Mg at the Σ13 (510)[001] symmetric tilt grain boundary in fcc Al, substituting for Al, 2.46 solute atoms per nm² by PBEsol + Landauer transport (remark: the same calculation in r2SCAN missed its lab check on pure metals' clean boundaries; may not be converged) => ΔRA relative to the clean boundary 0.026 fΩ m², specific resistance 0.293 fΩ m², electron reflection coefficient R (mean) 31.0 %, areal Landauer conductance 1.056 ×10¹⁵ S/m²
Co at the Σ19 (331)[1-10] symmetric tilt CSL boundary in fcc Cu, on Cu sites, solute coverage 3.59 atoms/nm² by r2SCAN + Landauer transport (remark: this method missed its lab check on pure metals' clean boundaries; the solute hardly binds there; the solute's site lies off the boundary plane; what a magnetic solute adds depends strongly on the functional; may not be converged) => ΔRA relative to the clean boundary 0.107 fΩ m², specific resistance 0.362 fΩ m², electron reflection coefficient R (mean) 29.5 %, areal Landauer conductance 0.8152 ×10¹⁵ S/m²